DFT (r2SCAN) predicts that a neutral vacant sulfur site (3-fold site) in a sheet of nickel gallium sulfide (NiGa2S4) (cell size N_atoms = 28) (remark: doubtful) has a work function of 5.17 eV.
rev-vdW-DF2 predicts that 2H-WTe2 has a volume of 25.7 Å³/atom.
DFT-PBE predicts that a niobium dopant on a tungsten site (site 3 of 3) in tetragonal ordered W0.75Mo0.25O3 [P4] (1 of 6 replaced) (remark: doubtful) has a substitution energy of -0.04 eV.
MACE-MPA-0 (machine-learned potential) predicts that Co6Ni2Si3Ge [Pm] has a volume of 10.9 Å³/atom.
hybrid DFT (HSE06) gives a nanosheet of monoclinic PtSnS2Se2 [Pm] (2-layer stack) a calculated band gap of 1.54 eV.
r²SCAN+D3(BJ) gives monoclinic GaAlIn4Se3S3 [Cm] (remark: doubtful: it includes the strain energy of another functional's geometry) an energy of mixing from In4Ga2Se3S3 and In4Al2Se3S3 in the Cm structure of -8.798 meV/atom.
HSEsol predicts that the (001) surface of GeSiO4 [P21/c] (4.7 Å film) has a calculated band gap of 5.99 eV.
DFT (r2SCAN) predicts that TiNbO4 [Pc] (remark: doubtful: it includes the strain energy of another functional's geometry) has a formation energy of -3.03 eV/atom.